* decomposition of adsorbed Mo(CH2CHCH2)3(CH2CHCH) to adsorbed Mo(CH2CHCH2)3 and adsorbed CH2CHCH on the Mo(110) surface: harmonic transition-state theory on RPBE//rev-vdW-DF2 (remark: the barrier may be far too high, as the path may not begin at the reactant's lowest pose; only an estimate, as no saddle converged) log10 of the forward rate constant in s⁻¹ (200 °C) 2.8, log10 of the forward rate constant in s⁻¹ (300 °C) 4.9, log10 of the forward rate constant in s⁻¹ (400 °C) 6.4, log10 of the backward rate constant in s⁻¹ (300 °C, per site at unit coverages) -1.9
* reaction Ru(tmm)(CO)3* → Ru(tmm)(CO)2* + CO* on Ru(0001) precovered with 3.1 tmm per nm², 1.59 nm² cell, tmm: trimethylenemethane: harmonic transition-state theory on optB88-vdW//rev-vdW-DF2 (remark: the same calculation in rev-vdW-DF2 missed its lab check on clean surfaces' barriers; getting through the layer probably has a higher barrier; may be too fast, as any rise to the separated fragments isn't counted) log10 of the forward rate constant in s⁻¹ (200 °C) -3.4, log10 of the forward rate constant in s⁻¹ (300 °C) -1.1, log10 of the forward rate constant in s⁻¹ (400 °C) 0.5, log10 of the reaction probability per collision from the gas (300 °C, if the layer doesn't block it) -12.7